{"compound": "bare TiN(100)", "system": "reaction Mo(cht)(CO)3 → C10H7MoO3* + H* (by C-H scission, on the surface's metal atoms; Mo(cht)(CO)3 = tricarbonyl(cycloheptatriene)molybdenum) at a full inhibitor layer of pyridine (bound by pyridine → C5H4N* + ½ H2; 4.5 per nm²), 1.78 nm² cell, gas at 10 Pa", "method": "transition-state theory on r2SCAN+rVV10", "remark": "not checked against measurements; a higher saddle may lie on the way; its electronic state is in doubt; with estimated vibrations", "activation energy of the reaction from the adsorbed state, from the local Arrhenius slope at 250 °C [eV]": 2.98, "log10 A (s⁻¹), reaction from the adsorbed state, 250 °C": 10.8, "decadic logarithm of the rate coefficient in s⁻¹ for reaction out of the adsorbed state at 250 °C": -17.9}
{"compound": "bare (0001) face of ruthenium", "system": "reaction C11H19O2* + H2 → Hthd + H* at a full inhibitor layer of 2,2,6,6-tetramethyl-3,5-heptanedione (enol) (bound by Hthd → C11H19O2* + ½ H2; 1.9 per nm²), supercell area 1.57 nm², p_gas = 10 Pa", "method": "transition-state theory on rev-vdW-DF2//r2SCAN+rVV10", "remark": "r2SCAN+rVV10 missed its lab check on layers' densities and losses; a barrierless path may exist", "activation energy of the reaction from the adsorbed state, from the local Arrhenius slope at 250 °C [eV]": 0.40, "decadic logarithm of the rate coefficient in s⁻¹ for reaction out of the adsorbed state at 250 °C": 7.8, "log10 kr (reverse reaction, kr in s⁻¹) at 250 °C": 6.8, "log10 of the reactive uptake coefficient at 250 °C": -3.4}
{"compound": "bare (111) face of copper", "system": "reaction HfCl4 → HfCl3* + Cl* at a full inhibitor layer of butylamine (bound by BuNH2 → C4H10N* + ½ H2; 6.1 per nm²), supercell area 1.48 nm², p_gas = 10 Pa", "method": "transition-state theory on rev-vdW-DF2//r2SCAN+rVV10", "remark": "not checked against measurements; an inhibitor lifts off the surface, over an unknown barrier; from a constrained structure, not a true saddle; includes a rearrangement of the surface; the inhibitors move aside, over an unknown barrier; the top may be a constrained point on the way into the layer; with estimated vibrations", "activation energy of the reaction from the adsorbed state, from the local Arrhenius slope at 250 °C [eV]": 1.00, "decadic logarithm of the rate coefficient in s⁻¹ for reaction out of the adsorbed state at 250 °C": 2.5, "log10 of the reactive uptake coefficient at 250 °C": -12.6}
{"compound": "amorphous SiO2 surface with an OH density of 4.1 nm⁻²", "system": "reaction O-H* + SiHCl3 → O-SiHCl2* + HCl, supercell area 1.45 nm², p_gas = 10 Pa", "method": "transition-state theory on ωB97M-V//r2SCAN+rVV10", "remark": "r2SCAN+rVV10 missed its lab check on sticking probabilities; a lower path may exist; one patch of a glass that a learned potential made; the adsorbed and transition states count from slightly different forms of the surface; the reference surface relaxed to a lower form; the slab has a lower form", "activation energy of the reaction from the adsorbed state, from the local Arrhenius slope at 250 °C [eV]": 0.89}
{"compound": "amorphous HfO2 surface with an OH density of 6.7 nm⁻²", "system": "reaction O-H* + ZrCl4 → O-ZrCl3* + HCl at a full inhibitor layer of (dimethylamino)trimethylsilane (bound by SiMe3(NMe2) + H* → SiC3H9* + C2H7N; 2.5 per nm²), less one molecule per cell,, supercell area 1.19 nm², p_gas = 10 Pa", "method": "transition-state theory on optB88-vdW//r2SCAN+rVV10", "remark": "not checked against measurements; one patch of a glass that a learned potential made; with estimated vibrations", "activation energy of the reaction from the adsorbed state, from the local Arrhenius slope at 250 °C [eV]": 0.78, "decadic logarithm of the rate coefficient in s⁻¹ for reaction out of the adsorbed state at 250 °C": 5.6, "log10 kr (reverse reaction, kr in s⁻¹) at 250 °C": 9.2, "log10 of the reactive uptake coefficient at 250 °C": 0.0}
{"compound": "bare W(110)", "system": "reaction HfCl4 → HfCl3* + Cl* at a full inhibitor layer of 1-hexene (bound by BuCHCH2 → C6H11* + ½ H2; 3.4 per nm²), less one molecule per cell,, 1.48 nm² cell, gas at 10 Pa", "method": "transition-state theory on rev-vdW-DF2//r2SCAN+rVV10", "remark": "not checked against measurements; from a constrained structure, not a true saddle; the inhibitors move aside, over an unknown barrier; the top may be a constrained point on the way into the layer; with estimated vibrations", "activation energy of the reaction from the adsorbed state, from the local Arrhenius slope at 250 °C [eV]": 0.17}